Simulation summary

MoCu3RuNi3 (Cm) by r2SCAN → volume per atom 12.0 Å3/atom
Zr4NiGe (P4/mcc), external pressure of 6 GPa by r2SCAN → a 6.480 Å, lattice parameter c 5.283 Å, crystal density 7.429 g/cc, mean distance to the closest neighbouring atom 2.698 Å, mean distance d_avg of the 10 nearest atoms from the Ge site 2.786 Å
GdCdAsO (P4/nmm), -1.6% biaxial strain in the (001) plane by HLE17 → magnetic moment 1.75 μB per atom
MnCoF6 (R-3) by PBEsol+DMFT → largest paramagnetic-state d-shell local moment at long times 2.961 μ_B, highest instantaneous on-site magnetic moment of the d electrons 3.078 μ_B
hexagonal delafossite ScCuO2, +1.5% strain applied along the [0001] axis by r2SCAN (remark: doubtful) → hole effective mass (harmonic mean over directions) 1.865 m_0
BaPb2Te3 (P-3m1), (0001) in-plane biaxial strain of +1%, no out-of-plane cell relaxation by HSE06 → calculated electronic band gap 1.79 eV
W3Se3S2Te (Cm), shear strain of +6.75% between the [100] and [010] directions by r²SCAN+D3(BJ) → calculated Eg^dir 1.222 eV
Cs6RbKAu4P4 (Cm) by PBEsol → formation energy per atom -0.46 eV atom⁻¹
La5AgS8 (I-4) by PBEsol (remark: doubtful) → hole effective mass (harmonic mean over directions) 1.136 m_0
Pt7Cu (Fm-3m), +1% uniaxial strain along [111] by PBEsol → density of states within about 0.2 eV of the Fermi energy 1.220 states/eV per atom, strain energy 1.255 meV atom⁻¹, σ (uniaxial, tension positive) 2.775 GPa
BaSrIn2Al2Te8 (P422) by r²SCAN0 → calculated electronic band gap 2.45 eV
Ga2Se2Te (I41md), -1% biaxial strain in the (100) plane by MS2 → calculated Eg^dir 2.130 eV
YGe3O6H3 (R3m) by MACE-MPA-0 (machine-learned potential) → frequency of the lowest Γ-point optical mode (negative values denote imaginary frequencies) -81.27 cm-1
W4S2Te3Se3 (Pm) by r2SCAN (remark: doubtful: it includes the strain energy of another functional's geometry) → formation energy per atom -0.45 eV atom⁻¹
AlB2Sb3 (P63mc) by AM05 → calculated electronic band gap 0.00 eV
CuSiO3 (Pmma), -2.4% (001) biaxial strain by AM05+SOC (remark: not the ground state) → magnetic moment 0.20 μB per atom
VMnCo4Ga2 (R-3m), +1.5% (0001) biaxial strain by r2SCAN → magnetic moment 0.83 μB per atom
TaRh (P4/mmm) by r2SCAN → C13 188.7 GPa, C33 417.6 GPa, C44 112.9 GPa, ν (Hill average) 0.349, longitudinal sound velocity vl (polycrystalline) 4.976 km/s, vt (polycrystal) 2.397 km/s
SrAgGe3 (I4mm) by PBEsol → formation energy per atom -0.34 eV atom⁻¹
Ce2Li2O2TeS (Imma) by HSE06 → highest spin moment of any atom 0.964 μ_B
Pb3P2Se6 (P-3) by SevenNet-l3i5 (machine-learned potential) → volume per atom 29.7 Å3/atom
TaVSSe3 (P3m1) by rev-vdW-DF2 → volume per atom 20.1 Å3/atom
TiMoTaC3 (P3m1), -3% strain applied along the [0001] axis by MACE-MPA-0 (machine-learned potential) → strain energy 12.94 meV atom⁻¹, σ (uniaxial, tension positive) -12.94 GPa
Sr4Ti3O10 (I4/mmm), external pressure of 6 GPa by r2SCAN → a 3.867 Å, lattice parameter c 27.88 Å, crystal density 5.211 g/cc, mean distance to the closest neighbouring atom 2.087 Å, minimum distance from Sr to its nearest neighbors 2.434 Å, first-shell Sr bond distance (max.) 2.752 Å; vs experiment: Sr4Ti3O10 (Ruddlesden-Popper n=3, I4/mmm) at ambient pressure: a = 3.9 Å